Simulation summary

Crystal & Space group & System & Functional & Remark & Result \\
\hline
InGa4AlP6 & P3m1 & Fe substituting for Ga (site 1 of 4), 1 in 12 & DFT (PBEsol) & doubtful: the moment doesn't fit the electron count, so bands are partly filled on this k-mesh & net μ$_{spin}$ per cell 4 Bohr magnetons; maximum local spin moment 2.851 Bohr magnetons \\
alpha-Li$_{3}$N & - & neutral N monovacancy (V$_{N}$), calculated in a cell of 32 atoms & DFT (r2SCAN) & doubtful & net μ$_{spin}$ per cell 0.958 Bohr magnetons \\
Sn2Pb3Se4Te & I4mm & neutral Te-on-Pb antisite (next to 2 Se and 4 Te), 30-atom cell & rev-vdW-DF2 & doubtful: the moment doesn't fit the electron count, so bands are partly filled on this k-mesh & net μ$_{spin}$ per cell 0.866 Bohr magnetons; maximum local spin moment 0.236 Bohr magnetons \\
MoSSe & No. 187 & neutral Mo-on-S antisite (Mo$_{S}$), calculated in a cell of 24 atoms & rev-vdW-DF2 & - & net μ$_{spin}$ per cell 2 Bohr magnetons; maximum local spin moment 1.660 Bohr magnetons \\
GaP & No. 166 & neutral Ga-on-P antisite (Ga$_{P}$), calculated in a cell of 28 atoms & DFT-LDA & - & net μ$_{spin}$ per cell 0.000 Bohr magnetons; maximum local spin moment 0.000 Bohr magnetons \\
MnS & R-3m & Br substituting for S, 1 in 14 & DFT (PBE) & doubtful & net μ$_{spin}$ per cell 0.000 Bohr magnetons; maximum local spin moment 4.046 Bohr magnetons \\
cubic BAs & - & neutral As monovacancy (V$_{As}$), calculated in a cell of 32 atoms & DFT (r2SCAN) & - & net μ$_{spin}$ per cell 1 Bohr magnetons; maximum local spin moment 0.116 Bohr magnetons \\
InAgCs$_{2}$Cl$_{6}$ double perovskite & No. 225 & Ge replacing In (Ge$_{In}$), sublattice concentration 1/4 & mBJ & doubtful & net μ$_{spin}$ per cell 0.981 Bohr magnetons \\
NaTaN2 & R-3m & neutral Ta vacancy, 28-atom cell & DFT (PBEsol) & doubtful: the moment doesn't fit the electron count, so bands are partly filled on this k-mesh & net μ$_{spin}$ per cell 2.337 Bohr magnetons; maximum local spin moment 0.192 Bohr magnetons \\
ZrHfPb$_{2}$O$_{6}$ & No. 160 & neutral Pb monovacancy (V$_{Pb}$) (site 2 of 2), calculated in a cell of 30 atoms & DFT (PBEsol) & doubtful: the moment doesn't fit the electron count, so bands are partly filled on this k-mesh & net μ$_{spin}$ per cell 1.807 Bohr magnetons; maximum local spin moment 0.215 Bohr magnetons \\
TiBi$_{2}$NiS$_{6}$ & No. 146 & Hg replacing Bi (Hg$_{Bi}$) (site 2 of 2), sublattice concentration 1/8 & DFT (PBE) & not the ground state & net μ$_{spin}$ per cell 7 Bohr magnetons; maximum local spin moment 1.062 Bohr magnetons \\
Ti3MnO8 & P63mc & Sn substituting for Ti, 1 in 6 & PBE+U & - & net μ$_{spin}$ per cell 6 Bohr magnetons; maximum local spin moment 3.162 Bohr magnetons \\
Ni$_{2}$GeO$_{4}$ & No. 227 & neutral H in an interstitial position (H$_{i}$), calculated in a cell of 28 atoms & DFT (PBEsol) & - & net μ$_{spin}$ per cell 15 Bohr magnetons; maximum local spin moment 1.504 Bohr magnetons \\
GeSi$_{2}$N$_{4}$ & No. 11 & C replacing N (C$_{N}$) (site 1 of 4), C doping level: 12.5% & DFT (PBE) & doubtful & net μ$_{spin}$ per cell 0.111 Bohr magnetons; maximum local spin moment 0.029 Bohr magnetons \\
wurtzite AgI & - & Te replacing I (Te$_{I}$), sublattice concentration 1/18 & DFT (PBEsol) & doubtful & net μ$_{spin}$ per cell 0.160 Bohr magnetons; maximum local spin moment 0.027 Bohr magnetons \\
SnZrHfSe$_{6}$ & No. 156 & Bi replacing Se (Bi$_{Se}$) (site 6 of 6), sublattice concentration 1/24 & vdW-DF-cx & doubtful: the moment doesn't fit the electron count, so bands are partly filled on this k-mesh & net μ$_{spin}$ per cell 0.776 Bohr magnetons; maximum local spin moment 0.164 Bohr magnetons \\